Computed values

Cu (Fm-3m), foreign Ga atom on the (111) crystal face, unreconstructed, with the A step (close-packed, with a square microfacet), on the vicinal (557) surface with terraces 12.4 Å wide, one Ga per 7.6 Å of step, with Ga in place of a step-edge Cu atom by DFT-PBEsol => vertical distance above the unrelaxed step edge -0.02 Å, lateral distance from the unrelaxed step edge (positive towards the lower terrace) -0.08 Å, nearest Ga–Cu separation 2.51 Å
Rh (Fm-3m), N atom adsorption on the (111) surface, unreconstructed, with the B step (close-packed, with a triangular microfacet), on the vicinal (332) surface with terraces 12.3 Å wide, one N per 8.0 Å of step, with N at the step, bonded to 1 Rh of the step's edge by DFT-PBEsol => vertical distance above the unrelaxed step edge 1.45 Å, lateral distance from the unrelaxed step edge (positive towards the lower terrace) 0.87 Å, nearest N–Rh separation 1.64 Å
Ru (P6_3/mmc), I atom adsorption on the (0001) surface, unreconstructed, with the B step (close-packed, with a triangular microfacet), on the vicinal (01-19) surface with terraces 10.5 Å wide on average, between A and B steps in turn, one I per 8.1 Å of step, with I at the step, bonded to 1 Ru of the step's edge and 1 Ru of the terrace by DFT-PBEsol => vertical distance above the unrelaxed step edge 0.47 Å, lateral distance from the unrelaxed step edge (positive towards the lower terrace) 2.50 Å, nearest I–Ru separation 2.66 Å